Computed values

formula  symmetry  case  method  remark  result
CaSn  Cmcm, No. 63  geometry optimized at the r²SCAN level, axis convention c < a < b  DFT-HSE06  -  ballistic conductance per area (across the (111) plane) 0.251 ×10¹⁵ S/m²
the aqueous cleavage of the Si-Br bond of SiH2(SiH3)-Br (a cluster model of silicon after a halogen's etch) by HF  -  3 further explicit waters, etchant at 1 mol/L, associative path  PBE0-D3(BJ)/SMD//B3LYP-D4  this method missed its lab check  Gibbs energy of the reactant complex relative to the separated reactants (25 °C) 31.7 kJ/mol; Gibbs energy of the intermediate relative to the separated reactants (adduct, 25 °C) 4.0 kJ/mol; Gibbs energy of the product complex relative to the separated reactants (25 °C) -15.5 kJ/mol
a single Ni adatom on Si(111), with one H on each top Si atom  -  -  HSE06+D3(BJ)//r2SCAN+rVV10  the same calculation in r2SCAN+rVV10 missed its lab check on metal adatoms; the adatom is metastable, as it's lower once it enters or rearranges the surface; it lies within the top layers, so is no ordinary adatom  adsorption energy from the free atom (negative if bound) -3.102 eV
bare tungsten(110)  -  reaction PhSH → SPh* + H* (by S-H scission; PhSH = benzenethiol), 1.13 nm² surface unit cell  rev-vdW-DF2//r2SCAN+rVV10  not checked against measurements  reaction energy (from the separated reactants to the adsorbed products) -5.20 eV
non-crystalline In–Ga–Zn oxide with [In]:[Ga]:[Zn] = 3:1:2  -  O atom (of a hydroxyl; neighbours In at 2.21 Å (which has 6 O), In at 2.21 Å (5 O), In at 2.21 Å (6 O); H at 0.999 Å; 1.0 Å from the defect) at interstitial H (charge +1; as a hydroxyl; nearest metals Ga at 2.4 Å, In at 2.6 Å, In at 2.6 Å, Zn at 2.7 Å and In at 2.8 Å), smeared by 1 eV, energy axis anchored to the peak position measured for ZnO  r2SCAN with a full core hole  such values missed their lab check; a learned potential made the glass  onset of the O K-edge absorption (where the cross-section reaches 0.25 Mb) 533.26 eV; centroid of the O K-edge absorption (over 528 to 548 eV) 539.51 eV; peak energy of the O K-edge absorption (1st of 2 peaks) 535.2 eV; peak energy of the O K-edge absorption (2nd of 2 peaks) 539.5 eV
rutile-phase TiO2 with 1 substitutional Hf on the Ti sublattice per 8-formula-unit supercell  -  P-1 film in (101) orientation, in-plane lattice locked to IrO2, ideal rutile coordinate system  DFT (LDA)  not checked against measurements; for one orientation of the dopants  lattice constant a 4.618 Å; lattice constant b 4.440 Å; lattice constant c 2.967 Å; volume per formula unit 30.41 Å³; largest deviation of a cell angle from 90° 1.2 degrees
gas-phase ion-pair formation e⁻ + MoCpCl(CO) → MoCp(CO)⁺ + Cl⁻ + e⁻  -  -  ωB97M-V//ωB97X-D3(BJ)  not checked against measurements  thermochemical threshold energy at 0 K 7.30 eV
H2S/bixbyite-In2O3(111) (clean surface)  -  undissociated, 0.56 molecules/nm²  RPA@PBEsol//r2SCAN+rVV10  at best metastable, as a reacted form is lower in r2SCAN+rVV10  adsorption energy (negative if bound) -0.51 eV
non-crystalline In–Ga–Zn oxide with [In]:[Ga]:[Zn] = 10:1:1  -  O atom (bonded to 4 In at 2.19 to 2.25 Å), defect-free, melt-quenched sample 4  LAK on r2SCAN geometries  such values missed their lab check; a learned potential made the glass  quadrupole coupling C_Q of ¹⁷O -1.80 MHz
gaseous SiMe(OH)3  -  name: trihydroxy(methyl)silane  r2SCAN-D4//ωB97X-D3(BJ)  not checked against measurements  vertical ionization energy 10.52 eV; adiabatic ionization energy 9.63 eV
CoSi2  Fm-3m  free-standing 1.24 nm thick (100) film, 9 atomic layers, both faces Si-terminated, with 7.1 N atoms/nm² adsorbed in an ordered layer on the top face  RPBE on rescaled r2SCAN geometries  not checked against measurements  adsorption energy per N atom (against ½ N2, negative if bound, without zero-point energy) -0.53 eV
RhSi (102) surface  Pnma, No. 62  outer planes as cut: Si/Rh/Rh/Si at depths of 0.0/0.6/1.1/1.7 Å, axes: 5.6 × 3.1 × 6.4 Å  optB88-vdW//rev-vdW-DF2  not checked against measurements  work function 5.0 eV